Simulation summary

Within DFT-LDA, MnCoNiTl (F4̄3m, No. 216) is found to have a mean atomic volume of 13 Å3/atom.